{"formula": "monoclinic ZrO2", "sg": "P2_1/c, No. 14", "case": "Si_Zr-H_i pair, charge -1, C1 symmetry, local vibrational mode: the 6th highest of 6, mainly a stretch of O-Si", "xc": "r²SCAN", "remark": "its lab check passed, but had no case like this; may lie within the host's longitudinal optical band", "isotopic shift Δν in the harmonic approximation (³⁰Si relative to ²⁸Si at the Si atom of the defect) [1/cm]": -8.6, "harmonic isotopic shift on replacing ¹⁶O with ¹⁸O at a site 1.66 Å from the defect's Si [1/cm]": -26.2}
{"formula": "diamond cubic Si", "sg": "Fd-3m", "case": "Pd on Si's site next to interstitial H, charge +1, Cs symmetry, local vibrational mode: the highest of 2, mainly a stretch of Pd-H", "xc": "r²SCAN", "H→D isotope shift of the defect's harmonic vibrational frequency [1/cm]": -449.0, "harmonic isotopic frequency ratio ω_H/ω_D (D substituted for the H atom of the defect)": 1.408}
{"formula": "4H-SiC", "sg": "P6_3mc, No. 186", "case": "substitutional vanadium impurity at the silicon site adjacent to an interstitial hydrogen atom, 4H polytype, charge +1, C1 but nearly Cs symmetry, local vibrational mode: the highest of 2, mainly a stretch of C-H", "xc": "r²SCAN", "remark": "rough, as the stretch pulls hard on its neighbours", "H→D isotope shift of the defect's harmonic vibrational frequency [1/cm]": -830.9, "harmonic isotopic frequency ratio ω_H/ω_D (D substituted for the H atom of the defect)": 1.372, "¹²C→¹³C isotope shift of the harmonic frequency for one C atom 1.09 Å from the defect's H [1/cm]": -7.1}
{"formula": "α-quartz SiO2", "sg": "P3_221, No. 154", "case": "C_Si-O_i pair, charge 0, C1 symmetry, local vibrational mode: the 3rd highest of 5, mainly a stretch of O-O, in a phonon gap", "xc": "r²SCAN", "remark": "its lab check passed, but had no case like this", "harmonic isotopic shift Δν relative to ¹²C on ¹³C labeling of the defect's C atom [1/cm]": -4.2, "ν_harm(¹⁸O) − ν_harm(¹⁶O) for isotopic substitution of the defect O [1/cm]": -22.7, "isotopic shift in harmonic frequency on substituting ¹⁸O for ¹⁶O at a site 1.45 Å from the defect's O [1/cm]": -18.4}
{"formula": "monoclinic InGaZnO4", "sg": "P2/m, No. 10", "case": "Si_Ga, Ga and Zn ordered in rows, charge +1, Cs symmetry, local vibrational mode: the 2nd highest of 4", "xc": "r²SCAN", "remark": "its lab check passed, but had no case like this", "isotopic shift Δν in the harmonic approximation (³⁰Si relative to ²⁸Si at the Si atom of the defect) [1/cm]": -12.5}
{"formula": "monoclinic HfZrO4", "sg": "Pc, No. 7", "case": "H_i-O_i pair, polar orthorhombic phase, Hf and Zr in alternate (001) planes, charge -3, C1 symmetry, local vibrational mode: the 4th highest of 4, mostly of atoms other than the defect's H and O", "xc": "r²SCAN", "remark": "its lab check passed, but had no case like this; may lie within the host's longitudinal optical band", "ν_harm(¹⁸O) − ν_harm(¹⁶O) for isotopic substitution of the defect O [1/cm]": -2.4}
{"formula": "wurtzite GaN", "sg": "P6_3mc, No. 186", "case": "Ge_Ga-H_i pair, charge 0, Cs symmetry, local vibrational mode: the 2nd highest of 3", "xc": "r²SCAN", "H→D isotope shift of the defect's harmonic vibrational frequency [1/cm]": -377.1, "harmonic isotopic frequency ratio ω_H/ω_D (D substituted for the H atom of the defect)": 1.373}
{"formula": "alpha-Al2O3", "sg": "R-3c", "case": "C on Al's site next to interstitial H, charge 0, C3 symmetry, local vibrational mode: the 2nd highest of 4, a bend or wag of H across its bond to C, 2-fold degenerate", "xc": "r²SCAN", "H→D isotope shift of the defect's harmonic vibrational frequency [1/cm]": -370.5, "harmonic isotopic frequency ratio ω_H/ω_D (D substituted for the H atom of the defect)": 1.354}
{"formula": "β-Si3N4", "sg": "P63/m", "case": "P on Si's site next to a vacancy of Si, charge -3, Cs symmetry, local vibrational mode: the highest of 3 found about its light atoms, mainly a stretch of N-P", "xc": "r²SCAN", "remark": "further local modes may be missing", "Δω_harm (¹⁴N → ¹⁵N at an N site 1.50 Å from the defect P) [1/cm]": -38.1}
{"formula": "bixbyite In2O3", "sg": "Ia-3", "case": "C on O's site next to Mo on In's site, charge +3, C1 symmetry, local vibrational mode: the 2nd highest of 2", "xc": "r²SCAN", "remark": "its lab check passed, but had no case like this", "harmonic isotopic shift Δν relative to ¹²C on ¹³C labeling of the defect's C atom [1/cm]": -14.3}
{"formula": "monoclinic HfO2", "sg": "P2_1/c, No. 14", "case": "C_O-S_O pair, charge +4, at a 3-fold site of O, C1 symmetry, local vibrational mode: the 3rd highest of 3", "xc": "r²SCAN", "remark": "its lab check passed, but had no case like this; may lie within the host's longitudinal optical band", "harmonic isotopic shift Δν relative to ¹²C on ¹³C labeling of the defect's C atom [1/cm]": -3.8}
{"formula": "zinc-blende GaAs", "sg": "F-43m", "case": "Si on Ga's site, charge +1, Td symmetry, local vibrational mode: the only one, 3-fold degenerate", "xc": "r²SCAN", "isotopic shift Δν in the harmonic approximation (³⁰Si relative to ²⁸Si at the Si atom of the defect) [1/cm]": -10.2}
{"formula": "sinoite (Si2N2O)", "case": "N_O-H_i pair, charge 0, Cs symmetry, local vibrational mode: the highest of 2, mainly a stretch of N-H", "xc": "r²SCAN", "H→D isotope shift of the defect's harmonic vibrational frequency [1/cm]": -946.7, "harmonic isotopic frequency ratio ω_H/ω_D (D substituted for the H atom of the defect)": 1.369, "isotopic shift in harmonic frequency on replacing the defect's ¹⁴N with ¹⁵N [1/cm]": -7.6}
{"formula": "diamond (C)", "case": "B_C-H_i pair, charge 0, C1 but nearly Cs symmetry, local vibrational mode: the 2nd highest of 3", "xc": "r²SCAN", "H→D isotope shift of the defect's harmonic vibrational frequency [1/cm]": -509.2, "harmonic isotopic frequency ratio ω_H/ω_D (D substituted for the H atom of the defect)": 1.298, "harmonic vibrational frequency shift on substituting ¹⁰B for the defect's ¹¹B [1/cm]": 6.4, "¹²C→¹³C isotope shift of the harmonic frequency for one C atom 1.13 Å from the defect's H [1/cm]": -8.9}
{"formula": "β-Ga2O3", "sg": "C2/m", "case": "N on O's site next to a vacancy of Ga, charge +3, at a 4-fold site of Ga and a 3-fold site of O, C1 but nearly Cs symmetry, local vibrational mode: the highest of 3", "xc": "r²SCAN", "remark": "its lab check passed, but had no case like this; the defect's name may not fit its relaxed structure", "isotopic shift in harmonic frequency on replacing the defect's ¹⁴N with ¹⁵N [1/cm]": -26.2}
{"formula": "sphalerite (ZnS)", "case": "S_Zn, charge -1, C1 symmetry, local vibrational mode: the only one, mainly a stretch of S-S", "xc": "r²SCAN", "remark": "may depend on the cell's size and k-points", "harmonic isotope shift for ³²S → ³⁴S at the S atom of the defect [1/cm]": -5.9, "isotope shift of the harmonic wavenumber (³⁴S in place of ³²S at an S 2.09 Å from the defect's S) [cm-1]": -6.7}
{"formula": "molybdenite (MoS2)", "sg": "P6_3/mmc, No. 194", "case": "F_S-H_i pair, 2H polytype, at the measured lattice, charge 0, Cs symmetry, local vibrational mode: the highest of 3, mainly a stretch of Mo-H", "xc": "r²SCAN", "H→D isotope shift of the defect's harmonic vibrational frequency [1/cm]": -607.6, "harmonic isotopic frequency ratio ω_H/ω_D (D substituted for the H atom of the defect)": 1.407}